Calculated properties

compound & symmetry & theory & largest site-resolved magnetic moment [μB] & spontaneous magnetization [T] & energy advantage of parallel spin alignment over the best alternative arrangement [meV per magnetic atom] \\
\hline
Na$_{3}$Cr$_{2}$O$_{4}$F & R3m & DFT-PBE & 2.37 & 0.00 & -39 \\